First-principles data

ωB97M-V/SMD//B3LYP-D4 with no outer waters predicts that [Ge(C2O4)2(OH)2]²⁻ in aqueous solution (octahedral, singlet, ligand bound by 4 carboxyl O; ligand, in any protonation state: oxalate) has a lowest Ge–O(carboxyl) Wiberg bond index of 0.43, a largest germanium–carboxyl oxygen Wiberg bond order of 0.45 and a Wiberg index W_Ge–OH of 0.68.